BiSbTe3, neutral Te vacancy (next to 2 Bi and 1 Sb) in a sheet, 20-atom cell by GGA-PBEsol => height between the outermost atoms 7.380 Å, mean outward shift of the defect site's first shell of neighbours -0.075 Å, largest shift of a host atom 0.201 Å
ordered MoS1.5Se0.5, phosphorus at the sulfur position (P(S)) (site 2 of 3) in a sheet, x_P = 5.56% by r²SCAN => height between the outermost atoms 3.255 Å, mean distance from the doped site to its 3 nearest neighbours 2.402 Å, change in area per atom 0.736 %
Bi3SbSeTe5, neutral tellurium-site vacancy (V(Te)) (site 5 of 5) in a sheet, 20 atoms/cell by r²SCAN => height between the outermost atoms 7.500 Å, mean outward shift of the defect site's first shell of neighbours -0.097 Å, largest shift of a host atom 0.295 Å
SnSeTe, iodine at the selenium position (I(Se)) in a sheet, x_I = 25% by GGA-PBEsol => height between the outermost atoms 3.832 Å, mean distance from the doped site to its 3 nearest neighbours 3.129 Å, change in area per atom 4.661 %
GaTe, neutral tellurium-on-gallium antisite defect (Te(Ga)) in a sheet, 36 atoms/cell by GGA-PBE => height between the outermost atoms 5.339 Å, mean outward shift of the defect site's first shell of neighbours 0.357 Å, largest shift of a host atom 0.390 Å
HfSeTe, phosphorus at the selenium position (P(Se)) in a sheet, +2.4% in-plane biaxial strain, 12.5% P doping by GGA-PBE => height between the outermost atoms 3.639 Å, mean distance from the doped site to its 3 nearest neighbours 2.538 Å, change in area per atom 0.000 %
HfTeS2, Cl substituting for Te in a sheet, 12.5% Cl by GGA-PBEsol => height between the outermost atoms 6.643 Å, mean distance from the doped site to its 4 nearest neighbours 2.594 Å, change in area per atom -0.581 %
ordered InSe0.5S0.5, neutral selenium-site vacancy (V(Se)) in a sheet, 36 atoms/cell by GGA-PBE => height between the outermost atoms 5.500 Å, mean outward shift of the defect site's first shell of neighbours -0.281 Å, largest shift of a host atom 0.338 Å
MoSe2, Fe substituting for Mo in a sheet, 25% Fe by GGA-PBE => height between the outermost atoms 3.373 Å, mean distance from the doped site to its 6 nearest neighbours 2.477 Å, change in area per atom 0.460 %
Bi2InSbTe6, neutral Bi vacancy (site 2 of 2) in a sheet, 20-atom cell by GGA-PBEsol => height between the outermost atoms 7.655 Å, mean outward shift of the defect site's first shell of neighbours 0.012 Å, largest shift of a host atom 1.658 Å
CuHFCl [R3m], two-dimensional structure, layer count 3 by PBE+D3(BJ) => height between the outermost atoms 14.60 Å, mean spacing of the layers 5.684 Å
Hf2Te3S3, neutral Te vacancy (next to 1 S) in a sheet, 32-atom cell by GGA-PBE => height between the outermost atoms 6.842 Å, largest shift of a host atom 0.828 Å
PbFCl-type CaHBr, two-dimensional structure, layer count 3 by PBE+D3(BJ) (remark: doubtful) => height between the outermost atoms 20.70 Å, mean spacing of the layers 7.725 Å
NbSSe, phosphorus at the selenium position (P(Se)) in a sheet, x_P = 14.3% by r²SCAN (remark: doubtful: the cells may differ in a second way, such as a distortion that only some of them made, so their differences needn't come from the stated change) => height between the outermost atoms 3.342 Å, change in area per atom -0.158 %
HfPtSe2Te2, neutral Te-on-Se antisite (next to 1 Hf and 2 Pt) in a sheet, 36-atom cell by GGA-PBEsol => height between the outermost atoms 3.697 Å, mean outward shift of the defect site's first shell of neighbours 0.050 Å, largest shift of a host atom 0.127 Å
CrOCl, neutral chlorine-site vacancy (V(Cl)) in a sheet, 24 atoms/cell by GGA-PBEsol => height between the outermost atoms 5.086 Å, mean outward shift of the defect site's first shell of neighbours 0.011 Å, largest shift of a host atom 0.091 Å
HfSTe, neutral hafnium-site vacancy (V(Hf)) in a sheet, 36-atom simulation cell, biaxially strained in-plane by +2% by GGA-PBE => height between the outermost atoms 3.326 Å, mean outward shift of the defect site's first shell of neighbours 0.275 Å, largest shift of a host atom 0.275 Å
ScSb3Se2Te4, neutral antimony-site vacancy (V(Sb)) (site 3 of 3) in a sheet, 20 atoms/cell by GGA-PBE => height between the outermost atoms 7.314 Å
SnCd2O4, film, in (010) orientation,, thickness ≈ 10 Å by GGA-PBEsol (remark: doubtful) => height between the outermost atoms 8.590 Å
ordered InTe0.5Se0.5, phosphorus at the tellurium position (P(Te)) in a sheet, x_P = 25% by GGA-PBE => height between the outermost atoms 5.453 Å, mean distance from the doped site to its 3 nearest neighbours 2.528 Å, change in area per atom -0.406 %
Si3H [P-3m1], sheet, 1 layer by rev-vdW-DF2 => height between the outermost atoms 10.11 Å, lattice constant a 3.848 Å
InGaTe2, neutral Te vacancy (next to 3 Ga) in a sheet, 36-atom cell by GGA-PBEsol => height between the outermost atoms 5.694 Å, mean outward shift of the defect site's first shell of neighbours -0.346 Å, largest shift of a host atom 0.401 Å
VSe2, niobium at the vanadium position (Nb(V)) in a sheet, +1.5% in-plane biaxial strain, 25% Nb doping by GGA-PBEsol (remark: not the ground state) => height between the outermost atoms 3.232 Å, mean distance from the doped site to its 6 nearest neighbours 2.555 Å, change in area per atom 0.000 %
Ti3ZrTe4P2, neutral titanium-site vacancy (V(Ti)) (site 2 of 3) in a sheet, 20 atoms/cell by GGA-PBEsol => height between the outermost atoms 6.574 Å, mean outward shift of the defect site's first shell of neighbours 0.061 Å, largest shift of a host atom 0.407 Å